DFT results

We ran WC on an isolated sheet of titanium nitride bromide and found that its theoretical VBM–CBM gap is 0.56 eV.